First-principles data

Within r2SCAN+rVV10, the (320) surface of ordered In0.5Al0.5As (space group Pna21) is found to have a surface formation energy of 0.8 J m-2.
Within r2SCAN, the (10-1) surface of Mg2Zr5O12 (space group P-1) is found to have a surface formation energy of 1.0 J m-2.